DFT results

With DD-PBE0, we obtain for interstitial oxygen in low-density amorphous InGaZnO4 (4.75 g/cm³) (remark: a learned potential made the glass; not checked against measurements, and a related check on crystals missed) a standard deviation of the ε(0/-2) transition level across defect sites of 0.20 eV and a SD over sites of the (0/-2) CTL above the VBM of 0.25 eV.